Simulation summary

compound & space group & functional & density [g/cm³] & energy above competing phases [meV/atom] & states at Fermi level [per eV per atom] \\
\hline
Ho6Bi2ON & Fm-3m, no. 225 & DFT-r2SCAN & 11.04 & 249 & 0.95 \\